With RPBE on r2SCAN geometries, we obtain for a Ca substitutional on Ta in hexagonal TaSi<sub>2</sub> [P6<sub>2</sub>22] (chemical potentials bounded by the elemental phases or spontaneous vacancy formation, competing compounds not considered) (remark: not checked against measurements) a solution energy (Ta-rich, Ca from bulk Ca) of 2.78 eV and a solution energy (Si-rich, Ca from bulk Ca) of 1.45 eV.